Simulation summary

We ran PBE+D3(BJ) on an atomically thin sheet of Zr2Se3Te (space group Cm) (2 layers) and found that its cleavage energy is 0.48 J/m².

We ran HSE06@PBE on the zinc-blende tin carbide (110) surface (space group F-43m) (3.6 Å film, hydrogen-capped) and found that its calculated band gap is 3.87 eV.

We ran GGA-PBE on a neutral Cu interstitial in scheelite-type barium tungstate (24-atom cell) (remark: doubtful) and found that its net spin moment of the cell is 0.987 μB.

We ran GGA-PBEsol on the scandium tantalate (100) surface (space group Cmmm) (10.0 Å film) and found that its electron affinity is 6.07 eV.

When CuRu (space group P4/mmm) is calculated with BLYP (remark: doubtful: it includes the strain energy of another functional's geometry), the energy of mixing from Cu and Ru in the Fm-3m structure is 285.2 meV/atom.

When Bi on the S site in marcasite iron disulfide (space group Pnnm) (under +2% of biaxial strain in the (001) plane, 1 in 16) is calculated with GGA-PBE (remark: doubtful: the moment doesn't fit the electron count, so bands are partly filled on this k-mesh), the net spin moment of the cell is 0.842 μB and the largest spin moment on one atom is 0.242 μB.

When the CoNiSi2 (001) surface (space group P21) (8.9 Å film) is calculated with GGA-PBE, the work function is 4.68 eV.

We ran GGA-PBE on Se substituting for S (site 2 of 5) in a sheet of Hf2Zr3S10 (1 in 20) and found that its substitution energy is 0.34 eV.